Relaxed structures from a DFT study of a free-standing 0.6 nm diameter [2-1-10] nanowire of Al3Ir (P63/mmc); 8 atoms per repeat

They can include metastable forms, forms that only their symmetry keeps from distorting, and reference structures, such as a clean host or a free molecule. Many lattices were held, and may come from another functional.

A wire (6 Al and 2 Ir atoms), relaxed in PBEsol:
8
Lattice="4.2693 0 0 0 16.5 0 0 -8.25 14.2894" pbc="T F F"
Al 0 4.987 4.731
Al 2.135 3.65 5.719
Ir 2.135 1.722 7.145
Al 0 2.657 7.145
Ir 0 5.148 7.145
Al 2.135 6.199 7.145
Al 2.135 3.651 8.57
Al 0 4.987 9.558

A wire (6 Al and 2 Ir atoms), relaxed in r2SCAN:
8
Lattice="4.2693 0 0 0 16.5 0 0 -8.25 14.2894" pbc="T F F"
Al 0 4.948 4.737
Al 2.135 3.664 5.729
Ir 2.135 1.732 7.145
Al 0 2.669 7.145
Ir 0 5.163 7.145
Al 2.135 6.212 7.145
Al 2.135 3.664 8.56
Al 0 4.948 9.553
